DFT results

Compound & Case & Method & Remark & Imag. freq. (rest of host fixed) [cm^-1] & Distance between the attacked Si and the leaving O [Å] & Distance between the attacked Si and the O of the molecule [Å] & O–H distance (O from the molecule, H the transferred atom) [Å] & Leaving O–transferred H separation [Å] \\
\hline
amorphous Zn2SiO4 & reaction Si-O + CH3OH → Si-OCH3 + H-O of one molecule with one Si-O bond, at one 1.66 Å bond picked as typical, with the attacked Si bonded to 4 O, and the leaving O to 2 Si and 1 Zn at angles of 120° and 121° to the bond, at the transition state & r2SCAN+rVV10 & a learned potential made the glass; other bonds change too; a higher saddle may lie on the way & 343 & 2.29 & 1.80 & 1.02 & 1.58 \\